PbMg4S3Se2 (space group Imm2), on the lattice of PbCd4S3Se2 by GGA-PBEsol → effective mass of electrons 1.21 mₑ
Ti4Ru6Bi2SbAs (space group Cm), -3% biaxial strain in the (001) plane, other dimensions held by r²SCAN → mean NN distance 2.515 Å, d_min(Sb–first shell) 2.528 Å, largest Sb–ligand distance in the first coordination shell 3.079 Å